A two-dimensional crystal of Hf2S3Se was studied in GGA-PBE, where its cell length a equals 3.674 Å, its cell parameter along the b axis equals 6.358 Å, its average distance from each atom to its closest neighbor equals 2.569 Å, its vertical distance between the top and bottom atoms equals 3.060 Å, its shortest S–neighbor distance in the first coordination shell equals 2.542 Å and its maximum distance from S to its first-shell neighbors equals 2.560 Å. AgSbSeTe [P3m1, No. 156] (under biaxial strain of +1% in the (0001) plane) was studied in GGA-PBE, where its cell length a equals 4.278 Å, its lattice parameter c equals 6.852 Å, its mass density equals 6.670 g/cm3, its average distance from each atom to its closest neighbor equals 2.963 Å, its shortest Se–neighbor distance in the first coordination shell equals 2.937 Å and its maximum distance from Se to its first-shell neighbors equals 2.969 Å.